Calculated properties

crystal; symmetry; case; theory; remark; result
polar Pca2₁ Hf0.75Zr0.25O2 containing Gd on 6.25% of cation sites together with compensating O-site vacancies on 1.56% of O sites; -; no applied stress, one SQS realization with cell contents Hf23Zr7Gd2O63; DFT (LDA); not checked against measurements; "cell parameter a 5.206 angstrom; b 5.005 angstrom; c lattice parameter 5.037 angstrom"
a-InZnO (In:Zn = 2:1); -; "In atom (neighbours O at 2.01, 2.06 and 2.08 Å; nearest metal In at 2.99 Å; 2.94 Å from the defect) with the most spin in its sphere at an O vacancy holding one H (charge 0; as H on metal; the missing O was bonded to 3 In; nearest metals In at 2.1 Å, In at 2.2 Å, In at 2.8 Å, In at 2.9 Å and In at 3.5 Å)"; HSE06 on r2SCAN geometries; "not checked against measurements; a learned potential made the glass; the structure isn't a minimum in HSE06; this method's Ga and In couplings were 30 to 70% too small in two measured radicals; the isotropic part lacks core polarization; this form is never the stable one in HSE06"; "A_iso(¹¹⁵In) 1932 MHz; weakest principal hyperfine coupling to the indium-115 nucleus 1848 MHz; second-strongest principal hyperfine coupling to the indium-115 nucleus 1851 MHz; largest-magnitude principal value of the ¹¹⁵In hyperfine tensor 2097 MHz"
Si-substituted BP (F-43m, 1.56% Si occupancy on the P site, 6.7×10²⁰ cm⁻³); -; neutral dopants in a periodic supercell, undoped r2SCAN lattice parameters, without SOC; LAK on r2SCAN geometries; not checked against measurements; "Fermi level depth below the valence band maximum (undoped host, rigid-band approximation, same hole concentration) 0.231 eV; DOS at the Fermi level in the rigid-band approximation (undoped host, same hole density) 4.5e+21 per eV per cm³"
cubic CaF2; -; O(F), net spin moment: 1 μB for charge 0, 0 μB for charge -1; DD-r2SCAN; such values missed their lab check; "photon energy of vertical emission on electron capture at charge 0, if radiative 3.81 eV; vertical optical transition energy for hole ionization at q = 0 8.95 eV"
β-Si3N4(0001) with NH2 and NH coverages of 6.0 and 6.0 nm⁻²; -; gain peak (mostly the C-H stretch of CH bonded to two C and Ru) in the infrared difference spectrum (after less before, reacting groups only, field normal to the surface, 20 cm-1 line width) of the step N-H* + RuCp2 → N-Ru(C5H5)* + CpH, lateral cell size 1.5 nm²; r2SCAN+rVV10; "not checked against measurements; the product may have lower forms"; increase in infrared intensity per cell (equivalent single line of the same height) 4.1 km/mol
amorphous mixed oxide of indium, gallium and zinc in the atomic proportions 2:1:2; -; mean spectrum of 56 random O atoms, 1 eV-broadened spectrum of the pristine material, energy-calibrated to the exp. ZnO peak; r2SCAN with a full core hole; "such values missed their lab check; a learned potential made the glass"; "E_onset (O K-edge, σ = 0.25 Mb) 531.80 eV; O K-edge XAS intensity-weighted average energy (IWAE, 528–548 eV) 538.49 eV; position of the only O K-edge absorption peak 534.4 eV"
a-InGaO (In:Ga = 1:1); -; "Ga atom (bonded to 5 O; 3.75 Å from the defect) at an O vacancy with one H 3.0 Å away (charge +1; as H on metal; the missing O was bonded to 2 In and 2 Ga; the metals nearest to the vacant site are In at 2.2 Å, Ga at 2.4 Å, Ga at 2.4 Å, In at 2.8 Å and Ga at 3.4 Å)"; DFT (r2SCAN); "not checked against measurements; a learned potential made the glass; without the cell's charged background, about 0.2 eV higher per unit of positive charge; with the core hole its sign may differ"; "initial-state gallium 1s core-electron binding energy minus its mean value in the film without defects -0.08 eV; ΔEB(Ga 1s, initial state) with respect to the same site in the defect-free cell 0.02 eV"
a-InGaO (In:Ga = 1:5); -; "In atom (neighbours O at 2.09, 2.14, 2.20, 2.26, 2.31 and 2.33 Å; H at 2.17 Å; nearest metal Ga at 2.92 Å; 2.17 Å from the defect) at an O vacancy with one H 3.3 Å away (charge 0; as H on metal; the missing O was bonded to 3 Ga; the metals nearest to the vacant site are Ga at 1.4 Å, Ga at 1.8 Å, Ga at 2.2 Å, Ga at 3.2 Å and Ga at 3.6 Å)"; HSE06 on r2SCAN geometries; "not checked against measurements; a learned potential made the glass; this method's Ga and In couplings were 30 to 70% too small in two measured radicals; the isotropic part lacks core polarization; this form is never the stable one in HSE06"; "A_iso(¹¹⁵In) 74.5 MHz; weakest principal hyperfine coupling to the indium-115 nucleus 71.7 MHz; second-strongest principal hyperfine coupling to the indium-115 nucleus 72.0 MHz; largest-magnitude principal value of the ¹¹⁵In hyperfine tensor 79.7 MHz"
a shorted capacitor of wurtzite Al0.67Sc0.33N (0001) between Ti-ended TiN(111) electrodes; -; 8 cation planes thick, ordered alloy with zigzag chains of the rarer cation, rock-salt TiN strained to fit the film, abrupt single-domain model, with Nb in place of the metal of the electrode's first plane at its top interface, polarized away from the top interface; PBEsol on r2SCAN+rVV10 geometries; "the same calculation in HSE06 missed its lab check; the electrode is strained by up to 5.6%"; "Schottky barrier for electrons ΦBn (P away from the contact) 0.54 eV; n-type Schottky barrier with polarisation pointing towards the interface 1.48 eV; p-type Schottky barrier with polarisation pointing away from the interface 2.37 eV; Φp (P pointing toward the interface) 1.42 eV"
zinc blende ZnO doped with Ge on 2.08% of cation sites, charge-compensated by cation vacancies on 2.08% of cation sites; -; no applied stress, one SQS realization with cell contents Zn46GeO48; r2SCAN+rVV10; the same calculation in HSE06 missed its lab check; calculated bandgap (counting any defect levels) 0.96 eV
SnO2 glass; -; reaction Sn-O + CH3OH → Sn-OCH3 + H-O of one molecule with one Sn-O bond, local geometry of one site selected for a low transition state: Sn–O 1.92 Å, Sn–O–Sn 140°, 6 O nearest neighbours at the attacked Sn, 2 Sn at the leaving O; rev-vdW-DF2 on r2SCAN+rVV10 geometries; "not checked against measurements; a learned potential made the glass; other bonds change too; the search is unsure in glasses with a metal"; energy of the molecular precursor state relative to the gas-phase molecule plus the empty glass 0.88 eV
Zn2SnO4 (P4122):Ce_Zn 6.25%, 1.5×10²¹ cm⁻³; -; ordered neutral dopants, site CN = 4 (O neighbors), undoped-host lattice (r2SCAN), site sym. 2, w/o SOC; TASK on r2SCAN geometries; the same calculation in HSE06 missed its lab check; "Fermi level relative to the valence band maximum 4.223 eV; blue shift of the absorption edge 1.329 eV; optical m* for n-type carriers 0.501 m_e; bare plasma energy 2.06 eV"
gas-phase protolysis MoHCp(CO)3 + HCl → MoHCl(CO)3 + CpH; -; -; ωB97X-D3(BJ); -; "reaction entropy ΔSr (298 K, 1 bar) 50.4 J/(mol K); zero-point energy correction to the reaction enthalpy 5.5 kJ mol⁻¹"
an extra Cr atom in amorphous Si3N4; -; charge 0, mean over cells' lowest sites; HSE06 on r2SCAN geometries; "not checked against measurements; a learned potential made the glass; the guest binds to a flaw of the glass in some cells; the glass settled further in some cells"; E_sol (ref. free Cr atom) -2.77 eV
Co; P63/mmc; C migration by the interstitial mechanism, ferromagnetic, in the fastest direction, within the (001) plane, under 1 bar each of CH4 and H2, as if the solution stayed dilute and no compound formed; r2SCAN + harmonic transition-state theory on rescaled RPBE geometries and vibrations; "the same calculation in RPBE missed its lab check on diffusivities; this functional tends to overestimate metals' moments"; "base-10 logarithm of the permeability in atoms per meter per second at 100 °C -16.5; base-10 logarithm of the permeability in atoms per meter per second at 400 °C 3.6; base-10 logarithm of the permeability in atoms per meter per second at 800 °C 13.1"
reaction Ru(cymene)(tmm)* + O* → Ru(cyclo[C(CH(CH3)2)CHCHC(CH2)CHCH])(tmm)* + OH* on Ru(0001) precovered with 5.0 O per nm²; -; 1.59 nm² cell, cymene: p-cymene, tmm: trimethylenemethane; optB88-vdW//rev-vdW-DF2; "the same calculation in rev-vdW-DF2 missed its lab check on clean surfaces' barriers; the clean surface's cell may differ in width"; ETS(covered) − ETS(clean), both relative to the gas phase 0.54 eV
polar Pca2₁ Hf0.5Zr0.5O2 containing Sr on 6.25% of cation sites together with compensating O-site vacancies on 3.12% of O sites; -; (001) film, equibiaxial strain 0%, one SQS realization, cell contents Hf15Zr15Sr2O62; HSE06 on r2SCAN+rVV10 geometries; not checked against measurements; calculated bandgap (counting any defect levels) 5.11 eV
GeSe glass; -; one H2 molecule, at rest in the lowest-energy site of one cell, centered 2.36 Å from the nearest atom of the pristine glass, shortest contact H–Se 2.84 Å; r2SCAN+rVV10; "a learned potential made the glass; bonds of the glass change"; "guest harm. vib. freq. (highest, glass fixed) 4280 cm-1; 2nd highest harmonic eigenfrequency of the guest with the glass immobilised 420 cm-1; rigid-host harmonic frequency ω of guest mode 3 (in descending order of frequency) 300 cm-1; 4th highest harmonic frequency of the guest (host atoms fixed) 260 cm-1; 5th highest harmonic frequency of the guest (host atoms fixed) 240 cm-1; 6th highest harmonic frequency of the guest (host atoms fixed) 180 cm-1"
Cl-covered Si(111); -; "reaction SiH4(g) + Cl* → SiH3* + HCl(g) (exchange with a surface group; the two bonds swap partners) at a surface Si atom, 1.15 nm² cell"; rev-vdW-DF2//r2SCAN+rVV10; not checked against measurements; "adsorption energy prior to reaction (negative values indicate binding) -0.15 eV; energy of reaction ΔEr (reactants and products both separated) 0.57 eV; reaction energy ΔEr before product desorption, referenced to the separated reactants 0.40 eV; desorption energy of the gaseous byproduct 0.17 eV"
monoclinic HfO2; P21/c; N on O's site next to Sn on Hf's site, charge 0, spin 1/2, on the O site with 3 Hf at a mean 2.08 Å, about C1 symmetry, nucleus: Hf with 6 O at 2.04 to 2.25 Å and 1 N at 2.19 Å, 2.19 Å from the atom with the most spin; hybrid DFT (HSE06); "this charge is never the stable one; the isotropic part lacks core polarization"; "A_iso(¹⁷⁷Hf) -22.3 MHz; dipolar ¹⁷⁷Hf hyperfine coupling constant T (A∥ = a_iso + 2T) -0.77 MHz"
gaseous SH(OiPr); -; name: hydrido(isopropoxo)sulfur; binary-encounter-Bethe (BEB) theory on G0W0 levels//ωB97X-D3(BJ); not checked against measurements; incident electron energy at maximum ionization cross section 74 eV
fluorinated bixbyite In2O3(111), with 3.4 bridging F per nm²; -; "C atom (in C3H9Si; bonded to 3 H and Si; one of 3 alike) of reacted SiMe3Cl (split into C3H9FSi (with F from the slab, with no bond to the surface) and Cl (on In)), coverage 0.56 per nm²"; PBEsol ΔSCF on r2SCAN+rVV10 geometries; "not checked against measurements; other products may be lower"; C 1s binding energy shift relative to C bonded to 3 H and one Si in gas-phase SiMe3Cl -0.38 eV
glassy AlF3; -; ligand transfer F* + Sn(acac)2 → acac* + SnF(acac), which hands acac to a top Al atom (originally bonded to 5 F), lateral cell area of 1.39 nm²; rev-vdW-DF2//r2SCAN+rVV10; "r2SCAN+rVV10 missed its lab check on barriers; a higher saddle may lie on the way; a lower path may exist; a more strongly bound state lies off this path; one site of one small amorphous model; the barrier may be largely the molecule's release from another site; the saddle may be that of another motion"; Ea,overall (largest rise from any state to a later one, incl. desorption) 2.23 eV
Pd adatom on adsorbate-free, siloxane-terminated α-quartz SiO2(0001), single-adatom limit; -; -; r2SCAN+rVV10; this method missed its lab check on metal adatoms; adsorption energy relative to the free atom (negative = bound) -0.575 eV
InGaZnO4 (R3m) with Ta on 4% of the Ga sites (4.9×10²⁰ cm⁻³); -; crystal with Ga and Zn in separate layers, periodic array of neutral dopants, at the undoped r2SCAN lattice, no spin-orbit coupling; TASK on r2SCAN geometries; not checked against measurements; M_rms·V_cell for dopant scattering of electrons (q = 0.50 Å⁻¹, states 0.80 eV from Ec) 35 eV Å³
an O vacancy with added 2 H near the interface of HfO2 on Si(001); -; 6.5 Å into the amorphous HfO2 from interface 1, the upper (001) face of Si against HfO2; hybrid DFT (HSE06); "one site in one model; a lower structure may be missing; not checked against measurements"; passivation reaction energy referenced to molecular H2 (EF at Si mid-gap, negative = exothermic) -0.95 eV
reaction (Cp)* → cyclo[CCHCHCHCH]* + H* on Si/Ti-terminated C54-TiSi2(131) (axes a < b < c); -; -; RPBE//rev-vdW-DF2; not checked against measurements; reaction energy with each species adsorbed separately 0.32 eV
amorphous mixed oxide of indium, gallium and zinc in the atomic proportions 1:2:1; -; "Ga atom (bonded to 5 O; 3.50 Å from the defect) at interstitial H (charge -1; as a hydroxyl; nearest metals Ga at 2.4 Å, Ga at 2.5 Å, In at 3.1 Å, Ga at 3.3 Å and Ga at 3.3 Å)"; DFT (r2SCAN); "such values missed their lab check; a learned potential made the glass; metals trap two of the electrons, and in HSE06 such forms are almost never as stable as charge +1; includes a lasting rearrangement of the glass"; "quadrupole interaction constant C_Q of the ⁷¹Ga nucleus -8.7 MHz; EFG asymmetry parameter η 0.59"
1,3-cyclohexadiene on the Mo(110) surface with 1.7 C6H6/nm² preadsorbed; -; 1.75 nm² cell, chd: 1,3-cyclohexadiene; r2SCAN+rVV10//rev-vdW-DF2; "the same calculation in rev-vdW-DF2 missed its lab check on clean surfaces; the clean surface's cell may differ in width"; ΔΔE_ads vs. clean surface (positive = weaker binding) 0.19 eV
β-Mo2N(001) surface reaction Mo(NH)F(ad) + H(ad) → Mo(NH)(ad) + HF(ad) (Mo/N termination); -; -; harmonic transition-state theory on rev-vdW-DF2; this method missed its lab check on barriers; "base-10 logarithm of the per-site forward rate constant in s⁻¹ at 200 °C and unit coverages -15.4; base-10 logarithm of the per-site forward rate constant in s⁻¹ at 300 °C and unit coverages -10.3; base-10 logarithm of the per-site forward rate constant in s⁻¹ at 400 °C and unit coverages -6.7"
bare β-Ga2O3(010); -; Cl atom (bonded to 2 Ga of the surface) of the adsorbed product of the step TiCl4 → TiCl3* + Cl*, coverage 0.73 per nm²; r2SCAN ΔSCF on r2SCAN+rVV10 geometries; "not checked against measurements; the surface is metastable, as it has a lower form; the product may have lower forms"; "Cl 2p3/2 BE shift (reference: Cl attached to Ti in TiCl4 vapor) -0.66 eV; Cl 2p3/2 BE shift, initial-state part (reference: Cl bonded to Ti in gas-phase TiCl4) 0.43 eV; final-state effect on the Cl 2p3/2 core-electron binding energy shift from Cl bonded to Ti in gaseous TiCl4 -1.09 eV"
tetragonal (P42/nmc) ZrO2 with Sc on 12.5% of the cation sites and W on 6.25% of the cation sites; -; stress-free, one quasi-random Zr26Sc4W2O64 cell; DFT (LDA); not checked against measurements; "smallest pseudocubic lattice constant 5.020 angstrom; pseudocubic lattice parameter bpc, with apc ≤ bpc ≤ cpc 5.041 angstrom; longest pseudocubic axis 5.110 angstrom"